Within the learned potential PET-MAD, at its own relaxed structure and not DFT's, Mg2O in Fm-3m is found to have a mean atomic volume of the MLFF-optimized structure of 15.05 Å³ per atom, a formation energy from a machine learning potential at its own optimized geometries of -0.589 eV/atom and an energy relative to competing phases from a machine-learning potential at its own optimized geometries of 1401 meV atom⁻¹.

Within r²SCAN+rVV10, BrCr$_{2}$CuS$_{3}$ in #166 is found to have a G-modulus of 40 GPa and a Young's modulus of 103 GPa.

the copper zinc iron oxide Cu$_{3}$ZnFe$_{8}$O$_{16}$ in #1 was studied in r²SCAN+U, where its G-modulus equals 61 GPa and its Young's modulus equals 165 GPa.

the platinum germanide PtGe$_{3}$ in #63 was studied in r2SCAN, where its crystal density equals 9.37 g/cm3, its formation energy ΔE$_{cp}$ relative to the most competing phases equals 355 meV atom⁻¹, its cohesive energy equals 4.23 eV/atom and its total density of states (TDOS) at E$_{F}$ equals 0.54 per eV per atom.